Computed values

| formula | symmetry | system | method | remark | result |
|---|---|---|---|---|---|
| MoO3 | P4/nmm | electrons | HSE06 + spin-orbit coupling | - | Seebeck coefficient S at T = 600 K and doping concentration 1e+18 cm⁻³ -554 μV/K; Seebeck coefficient S at T = 600 K and doping concentration 1e+19 cm⁻³ -358 μV/K; Seebeck coefficient S at T = 600 K and doping concentration 1e+20 cm⁻³ -162 μV/K; Seebeck coefficient S at T = 600 K and doping concentration 1e+21 cm⁻³ -26 μV/K |
| zinc blende CdS | - | conduction electrons | r2SCAN + spin-orbit coupling | - | Seebeck coefficient S at T = 600 K and doping concentration 1e+18 cm⁻³ -350 μV/K; Seebeck coefficient S at T = 600 K and doping concentration 1e+19 cm⁻³ -168 μV/K; Seebeck coefficient S at T = 600 K and doping concentration 1e+20 cm⁻³ -53 μV/K |
| Mg2Al2Te2Se3 | P-3m1 | hole transport | HSE06 + spin-orbit coupling | - | Seebeck coefficient S at T = 600 K and doping concentration 1e+18 cm⁻³ 607 μV/K; Seebeck coefficient S at T = 600 K and doping concentration 1e+19 cm⁻³ 411 μV/K; Seebeck coefficient S at T = 600 K and doping concentration 1e+20 cm⁻³ 235 μV/K; Seebeck coefficient S at T = 600 K and doping concentration 1e+21 cm⁻³ 107 μV/K |
| Ge7Si25 | P1 | conduction electrons | HSE06 + spin-orbit coupling | - | Seebeck coefficient S at T = 600 K and doping concentration 1e+18 cm⁻³ -596 μV/K; Seebeck coefficient S at T = 600 K and doping concentration 1e+19 cm⁻³ -399 μV/K; Seebeck coefficient S at T = 600 K and doping concentration 1e+20 cm⁻³ -207 μV/K; Seebeck coefficient S at T = 600 K and doping concentration 1e+21 cm⁻³ -63 μV/K |
| B2AsP | I-42d | conduction electrons | HSE06 + spin-orbit coupling | - | Seebeck coefficient S at T = 600 K and doping concentration 1e+18 cm⁻³ -595 μV/K; Seebeck coefficient S at T = 600 K and doping concentration 1e+19 cm⁻³ -399 μV/K; Seebeck coefficient S at T = 600 K and doping concentration 1e+20 cm⁻³ -214 μV/K; Seebeck coefficient S at T = 600 K and doping concentration 1e+21 cm⁻³ -77 μV/K |
| La3CuSiSe7 | P63 | holes | r2SCAN + spin-orbit coupling | - | Seebeck coefficient S at T = 600 K and doping concentration 1e+18 cm⁻³ 643 μV/K; Seebeck coefficient S at T = 600 K and doping concentration 1e+19 cm⁻³ 446 μV/K; Seebeck coefficient S at T = 600 K and doping concentration 1e+20 cm⁻³ 254 μV/K; Seebeck coefficient S at T = 600 K and doping concentration 1e+21 cm⁻³ 84 μV/K |
| AgAlO2 | Pna2_1 | conduction electrons | HSE06 + spin-orbit coupling | - | Seebeck coefficient S at T = 600 K and doping concentration 1e+18 cm⁻³ -464 μV/K; Seebeck coefficient S at T = 600 K and doping concentration 1e+19 cm⁻³ -269 μV/K; Seebeck coefficient S at T = 600 K and doping concentration 1e+20 cm⁻³ -104 μV/K |
| Ba2ZnO3 | C2/c | hole transport | r2SCAN + spin-orbit coupling | - | Seebeck coefficient S at T = 600 K and doping concentration 1e+18 cm⁻³ 771 μV/K; Seebeck coefficient S at T = 600 K and doping concentration 1e+19 cm⁻³ 573 μV/K; Seebeck coefficient S at T = 600 K and doping concentration 1e+20 cm⁻³ 374 μV/K; Seebeck coefficient S at T = 600 K and doping concentration 1e+21 cm⁻³ 174 μV/K |
| Ag2CdSnTe4 | I-42m | conduction electrons | HSE06 + spin-orbit coupling | - | Seebeck coefficient S at T = 600 K and doping concentration 1e+18 cm⁻³ -286 μV/K; Seebeck coefficient S at T = 600 K and doping concentration 1e+19 cm⁻³ -167 μV/K; Seebeck coefficient S at T = 600 K and doping concentration 1e+20 cm⁻³ -104 μV/K |
| Sr3Al2Ge4 | C2/m | conduction electrons | r2SCAN + spin-orbit coupling | The undoped crystal's own electrons and holes change the coefficient by 10 μV/K or more up to 10¹⁹ per cm³ at 300 K, up to 10²⁰ at 600 K and up to 10²⁰ at 900 K, and the second set's often at heavier doping and lower temperature too. Those values, of which some even have their sign reversed, hang on the overlap, and on giving electrons and holes the same relaxation time. r2SCAN can close a real gap. HSE06 gives these bands no gap | Seebeck coefficient S at T = 600 K and doping concentration 1e+18 cm⁻³ -7 μV/K; Seebeck coefficient S at T = 600 K and doping concentration 1e+19 cm⁻³ -20 μV/K; Seebeck coefficient S at T = 600 K and doping concentration 1e+20 cm⁻³ -89 μV/K; Seebeck coefficient S at T = 600 K and doping concentration 1e+21 cm⁻³ -82 μV/K |
| MgInGaF6 | P312 | hole transport | HSE06 + spin-orbit coupling | - | Seebeck coefficient S at T = 600 K and doping concentration 1e+18 cm⁻³ 718 μV/K; Seebeck coefficient S at T = 600 K and doping concentration 1e+19 cm⁻³ 520 μV/K; Seebeck coefficient S at T = 600 K and doping concentration 1e+20 cm⁻³ 325 μV/K; Seebeck coefficient S at T = 600 K and doping concentration 1e+21 cm⁻³ 148 μV/K |
| 1T-TiSe2 | - | conduction electrons | HSE06 + spin-orbit coupling | - | Seebeck coefficient S at T = 600 K and doping concentration 1e+18 cm⁻³ -17 μV/K; Seebeck coefficient S at T = 600 K and doping concentration 1e+19 cm⁻³ -19 μV/K; Seebeck coefficient S at T = 600 K and doping concentration 1e+20 cm⁻³ -36 μV/K; Seebeck coefficient S at T = 600 K and doping concentration 1e+21 cm⁻³ -81 μV/K |
| Ca3SeO6 | R-3 | conduction electrons | r2SCAN + spin-orbit coupling | - | Seebeck coefficient S at T = 600 K and doping concentration 1e+18 cm⁻³ -558 μV/K; Seebeck coefficient S at T = 600 K and doping concentration 1e+19 cm⁻³ -362 μV/K; Seebeck coefficient S at T = 600 K and doping concentration 1e+20 cm⁻³ -179 μV/K; Seebeck coefficient S at T = 600 K and doping concentration 1e+21 cm⁻³ -55 μV/K |
| MgAlO(PO4) | P2_1/c | conduction electrons | r2SCAN + spin-orbit coupling | - | Seebeck coefficient S at T = 600 K and doping concentration 1e+18 cm⁻³ -491 μV/K; Seebeck coefficient S at T = 600 K and doping concentration 1e+19 cm⁻³ -296 μV/K; Seebeck coefficient S at T = 600 K and doping concentration 1e+20 cm⁻³ -122 μV/K |
| BaAgSF | P4/nmm | hole transport | HSE06 + spin-orbit coupling | - | Seebeck coefficient S at T = 600 K and doping concentration 1e+18 cm⁻³ 690 μV/K; Seebeck coefficient S at T = 600 K and doping concentration 1e+19 cm⁻³ 491 μV/K; Seebeck coefficient S at T = 600 K and doping concentration 1e+20 cm⁻³ 293 μV/K; Seebeck coefficient S at T = 600 K and doping concentration 1e+21 cm⁻³ 100 μV/K |
| Cu2SiSe2S | Cmc2_1 | conduction electrons | r2SCAN + spin-orbit coupling | The undoped crystal's own electrons and holes change the coefficient by 10 μV/K or more up to 10¹⁸ per cm³ at 900 K, and the second set's often at heavier doping and lower temperature too. Those values hang on the gap, and on giving electrons and holes the same relaxation time. r2SCAN usually makes a gap too narrow. HSE06 gives these bands a gap of 1.87 eV | Seebeck coefficient S at T = 600 K and doping concentration 1e+18 cm⁻³ -612 μV/K; Seebeck coefficient S at T = 600 K and doping concentration 1e+19 cm⁻³ -417 μV/K; Seebeck coefficient S at T = 600 K and doping concentration 1e+20 cm⁻³ -238 μV/K; Seebeck coefficient S at T = 600 K and doping concentration 1e+21 cm⁻³ -89 μV/K |
| ordered W0.25Mo0.75Te0.5Se1.5 | P3m1 | hole transport | HSE06 + spin-orbit coupling | - | Seebeck coefficient S at T = 600 K and doping concentration 1e+18 cm⁻³ 619 μV/K; Seebeck coefficient S at T = 600 K and doping concentration 1e+19 cm⁻³ 428 μV/K; Seebeck coefficient S at T = 600 K and doping concentration 1e+20 cm⁻³ 230 μV/K; Seebeck coefficient S at T = 600 K and doping concentration 1e+21 cm⁻³ 54 μV/K |
| Na2BO2(OH) | Pnma | conduction electrons | r2SCAN + spin-orbit coupling | - | Seebeck coefficient S at T = 600 K and doping concentration 1e+18 cm⁻³ -500 μV/K; Seebeck coefficient S at T = 600 K and doping concentration 1e+19 cm⁻³ -304 μV/K; Seebeck coefficient S at T = 600 K and doping concentration 1e+20 cm⁻³ -129 μV/K |
| wurtzite GaP | P6_3mc | conduction electrons | r2SCAN + spin-orbit coupling | - | Seebeck coefficient S at T = 600 K and doping concentration 1e+18 cm⁻³ -703 μV/K; Seebeck coefficient S at T = 600 K and doping concentration 1e+19 cm⁻³ -505 μV/K; Seebeck coefficient S at T = 600 K and doping concentration 1e+20 cm⁻³ -309 μV/K; Seebeck coefficient S at T = 600 K and doping concentration 1e+21 cm⁻³ -126 μV/K |
| BaLa2TiN4 | Cmcm | hole transport | HSE06 + spin-orbit coupling | - | Seebeck coefficient S at T = 600 K and doping concentration 1e+18 cm⁻³ 761 μV/K; Seebeck coefficient S at T = 600 K and doping concentration 1e+19 cm⁻³ 562 μV/K; Seebeck coefficient S at T = 600 K and doping concentration 1e+20 cm⁻³ 364 μV/K; Seebeck coefficient S at T = 600 K and doping concentration 1e+21 cm⁻³ 169 μV/K |
| hR3-CaSi2 | - | hole transport | r2SCAN + spin-orbit coupling | The undoped crystal's own electrons and holes change the coefficient by 10 μV/K or more up to 10²⁰ per cm³ at 300 K, up to 10²¹ at 600 K and up to 10²¹ at 900 K, and the second set's often at heavier doping and lower temperature too. Those values, of which some even have their sign reversed, hang on the overlap, and on giving electrons and holes the same relaxation time. r2SCAN can close a real gap | Seebeck coefficient S at T = 600 K and doping concentration 1e+18 cm⁻³ -53 μV/K; Seebeck coefficient S at T = 600 K and doping concentration 1e+19 cm⁻³ -53 μV/K; Seebeck coefficient S at T = 600 K and doping concentration 1e+20 cm⁻³ -51 μV/K; Seebeck coefficient S at T = 600 K and doping concentration 1e+21 cm⁻³ 7 μV/K |
| AsO2 | Pnma | hole transport | r2SCAN + spin-orbit coupling | - | Seebeck coefficient S at T = 600 K and doping concentration 1e+18 cm⁻³ 794 μV/K; Seebeck coefficient S at T = 600 K and doping concentration 1e+19 cm⁻³ 595 μV/K; Seebeck coefficient S at T = 600 K and doping concentration 1e+20 cm⁻³ 397 μV/K; Seebeck coefficient S at T = 600 K and doping concentration 1e+21 cm⁻³ 199 μV/K |
| Ta3AlC2 | P6_3/mmc | hole transport | HSE06 + spin-orbit coupling | - | Seebeck coefficient S at T = 600 K and doping concentration 1e+18 cm⁻³ -17 μV/K; Seebeck coefficient S at T = 600 K and doping concentration 1e+19 cm⁻³ -14 μV/K; Seebeck coefficient S at T = 600 K and doping concentration 1e+20 cm⁻³ 16 μV/K; Seebeck coefficient S at T = 600 K and doping concentration 1e+21 cm⁻³ 66 μV/K |
| CuZn2GaTe4 | I-42m | hole transport | r2SCAN + spin-orbit coupling | The undoped crystal's own electrons and holes change the coefficient by 10 μV/K or more up to 10¹⁸ per cm³ at 900 K, and the second set's often at heavier doping and lower temperature too. Those values hang on the gap, and on giving electrons and holes the same relaxation time. r2SCAN usually makes a gap too narrow. HSE06 gives these bands a gap of 1.54 eV | Seebeck coefficient S at T = 600 K and doping concentration 1e+18 cm⁻³ 545 μV/K; Seebeck coefficient S at T = 600 K and doping concentration 1e+19 cm⁻³ 349 μV/K; Seebeck coefficient S at T = 600 K and doping concentration 1e+20 cm⁻³ 170 μV/K; Seebeck coefficient S at T = 600 K and doping concentration 1e+21 cm⁻³ 63 μV/K |